Task: estimate the hybrid DFT (HSE06) result for MgLa2ZrO6 [P21/c].
Answer: ΔEf -3.44 eV per atom

Task: estimate the hybrid DFT (HSE06) result for tetragonal Fe1 P1 Pd1 [P4/nmm] (remark: doubtful: it includes the strain energy of another functional's geometry).
Answer: ΔEf -0.16 eV per atom

Q: What does r2SCAN+rVV10 give for an isolated sheet of trigonal Hf1 Se6 Ti2 [P-31m] (1-layer-thick film)?
A: The ΔEf is -1.30 eV per atom.

Task: estimate the r2SCAN+SOC result for orthorhombic Hf6 La7 Y1 [Amm2] (remark: doubtful: it includes the strain energy of another functional's geometry).
Answer: ΔEf 0.17 eV per atom

Task: estimate the DFT (PBEsol) result for Sr2InSn [P21/m].
Answer: ΔEf -0.61 eV per atom

Task: estimate the r2SCAN+D3(BJ)-ATM result for MgScZrIr [F-43m].
Answer: ΔEf -0.56 eV per atom

Task: estimate the DFT (r2SCAN) result for monoclinic Br10 Hf3 I2 Ti1 [Cm] (remark: doubtful: it includes the strain energy of another functional's geometry).
Answer: ΔEf -1.59 eV per atom

Q: What does MS1 give for hexagonal Au1 La1 Si1 [P-6m2] (remark: doubtful: it includes the strain energy of another functional's geometry)?
A: The ΔEf is -0.87 eV per atom.

Task: estimate the PET-OMat-S (machine-learned potential) result for Zr6CuGaGe [P-6].
Answer: ΔEf -0.42 eV per atom

Task: estimate the WC result for tetragonal Ni1 Rh1 Ta1 Zn1 [I-4m2].
Answer: ΔEf -0.44 eV per atom

Q: What does rMS-RPBEl give for Ag3Hg2In3Se8 [P-4] (remark: doubtful: it includes the strain energy of another functional's geometry)?
A: The ΔEf is -0.30 eV per atom.

Task: estimate the PET-OMat-S (machine-learned potential) result for orthorhombic C3 Si2 W1 [Imm2].
Answer: ΔEf 0.25 eV per atom

Q: What does DFT (PBEsol) give for monoclinic Ba1 Co1 O8 Se2 [C2/m] (remark: doubtful: the cell isn't fully relaxed)?
A: The ΔEf is -1.23 eV per atom.

Q: What does rev-vdW-DF2 give for monoclinic Bi3 Sb4 Sc1 Se6 Te6 [Pm]?
A: The ΔEf is -0.40 eV per atom.

Task: estimate the DFT (r2SCAN) result for orthorhombic Hf3 N1 Ti1 [Amm2].
Answer: ΔEf -0.79 eV per atom

Q: What does SCAN give for InSnI3 [R-3] (remark: doubtful: it includes the strain energy of another functional's geometry)?
A: The ΔEf is -0.61 eV per atom.